Simulation summary

Calculations on SmN in Fm-3m with DFT-PBEsol yield a f-electron excitation energy to the unoccupied bands in the Hubbard-I approximation of 5.2 eV. Calculations on Cl4EuSn in P4/mmm with DFT-PBEsol yield a f-electron excitation energy to the unoccupied bands in the Hubbard-I approximation of 3.1 eV. With DFT-PBEsol, we obtain for B2PrRh3 in P6/mmm a f-electron excitation energy to the unoccupied bands in the Hubbard-I approximation of 2.9 eV. Calculations on CeCl6Cs2Na in Fm-3m with DFT-PBEsol yield a f-electron excitation energy to the unoccupied bands in the Hubbard-I approximation of 3.7 eV. With DFT-PBEsol, we obtain for NdOs2B2 in Fddd a f-electron excitation energy to the unoccupied bands in the Hubbard-I approximation of 4.6 eV. With DFT-PBEsol, we obtain for YbTiN2 in R-3m a f-electron excitation energy to the unoccupied bands in the Hubbard-I approximation of 5.4 eV. Calculations on CsCl-type AgYb with DFT-PBEsol yield a f-electron excitation energy to the unoccupied bands in the Hubbard-I approximation of 0.2 eV. Calculations on DyHS in P-6m2 with DFT-PBEsol yield a f-electron excitation energy to the unoccupied bands in the Hubbard-I approximation of 5.3 eV. With DFT-PBEsol, we obtain for Ba2NpS6 in I-4m2 a f-electron excitation energy to the unoccupied bands in the Hubbard-I approximation of 5.9 eV.